DFT results

MoNbTe$_{4}$ (P$\bar{6}$m2, no. 187); rev-vdW-DF2; formation energy: -0.3 eV atom⁻¹
ordered Cd$_{0.5}$Zn$_{0.5}$O (P$\bar{4}$m2, no. 115); PBE; formation energy: -1.3 eV atom⁻¹